DFT results

[GGA-PBEsol] MnTe (P6_3/mmc, no. 194), at 1 GPa: ΔV/V = -2.422 %
[GGA-PBE] GaAlNP (R3m, no. 160), at 2.5 GPa: ΔV/V = -2.354 %
[GGA-PBE] Ni3Cu3Sn2 (R-3m), at 10 GPa: ΔV/V = -6.072 %
[PBE+D3(BJ)] As2OTe2 (P4/nmm, no. 129), at 2 GPa: ΔV/V = -3.107 %
[GGA-PBE] MoNbCN (R3m, no. 160), at 3 GPa: ΔV/V = -1.054 %
[GGA-PBE] SrPbP (P-6m2, no. 187), at 4 GPa: ΔV/V = -9.057 %
[r2SCAN meta-GGA] CdHg3Zn2O6 (P3m1), at 6 GPa: ΔV/V = -5.606 %
[r2SCAN meta-GGA] Ta2NbCo9 (P-3m1, no. 164), at 10 GPa: ΔV/V = -3.439 %
[r2SCAN meta-GGA] RuTiCN (P63mc), at 4 GPa: ΔV/V = -2.670 %
[r2SCAN meta-GGA] TiMoRu3Co3 (P4mm), at 4 GPa: ΔV/V = -1.420 %
[GGA-PBEsol] LaYCuS4 (I4mm, no. 107), at 15 GPa: ΔV/V = -12.13 %
[GGA-PBEsol] beta-Si3N4, at 6 GPa: ΔV/V = -2.338 %